First-principles data

| Crystal | Theory | Remark | Activation barrier from the adsorbed reactant [eV] |
|---|---|---|---|
| dissociation of adsorbed CHCCHCC into adsorbed CCCHCC and H on the Al/Ni-terminated NiAl(110) surface | rev-vdW-DF2 | this method missed its lab check | 0.99 |